r2SCAN+SOC run on CaB5O7F3 (Cmc2_1), conduction electrons finished: thermopower at 900 K for a doping level of 1e+18 cm⁻³ = -575 μV K⁻¹, thermopower at 900 K for a doping level of 1e+19 cm⁻³ = -378 μV K⁻¹, thermopower at 900 K for a doping level of 1e+20 cm⁻³ = -189 μV K⁻¹, thermopower at 900 K for a doping level of 1e+21 cm⁻³ = -39 μV K⁻¹
r2SCAN+rVV10 run on KCuS (Pnma) finished: phonon cutoff frequency = 432 cm⁻¹, maximum longitudinal phonon frequency at the Gamma point = 432 cm⁻¹, ⟨ωph⟩ = 163 cm⁻¹, Debye temperature θD from the average phonon frequency = 313 K, largest phonon band gap = 67 cm⁻¹, zero-point energy correction = 30.4 meV atom⁻¹